First-principles data

vdW-DF-cx predicts that Bi$_3$Hg (I4/mmm) (remark: doubtful) has a DOS within ~0.2 eV of E$_F$ of 0.507 states/eV per atom.
PBE+D3(BJ) gives MoNbS$_3$Se (P3m1) an a-axis lattice constant of 3.256 Å, a lattice parameter c of 12.07 Å, a calculated density of 5.455 g/cm³, an average distance from each atom to its closest neighbor of 2.453 Å, a shortest Mo nearest-neighbour distance of 2.409 Å and a longest Mo–X distance (X = first-shell neighbor) of 2.532 Å.
HSEsol predicts that lead selenide (Cmcm) (on the lattice of PbS) (remark: doubtful) has a computed bandgap of 0.8 eV. When unstrained PbSe (phase not stated) is measured, the band gap is 0.27 eV (300 K, at L point).
PBEsol gives chromium vanadate (Pmn2$_1$) (on the lattice of CrNbO4) an average distance from each atom to its closest neighbor of 1.884 Å and an average distance from the V site to its 6 nearest neighbors of 1.952 Å.